DFT results

With HISS, we obtain for Hᵢ in 4H-silicon carbide (overall spin moment 1 μB when the defect charge is 0, 0 μB when it is -1, metastable arrangement when it is -1) (remark: one charge is never the lowest (negative U); such values missed their lab check) a vertical emission energy for radiative capture of an electron by the defect in charge state 0 of 1.33 eV, a vertical optical ionization energy, electron to the conduction band, initial charge state -1 of 2.93 eV, a vertical emission energy for radiative capture of a hole by the defect in charge state -1 of 0.75 eV and a vertical absorption energy for exciting a valence band electron to the defect at charge 0 of 2.35 eV. With LAK + Boltzmann transport with a constant mean free path, we obtain for Li2AuSn2 (I41/amd) (r2SCAN structure) (remark: the same calculation in r2SCAN missed its lab check) an apparent carrier conc. n_Hall at 295 K (from magnitude of avg. RH) of 1.02 ×10²² cm⁻³ and a Hall mobility per nm of mean free path at 295 K of 3.22 cm² V⁻¹ s⁻¹.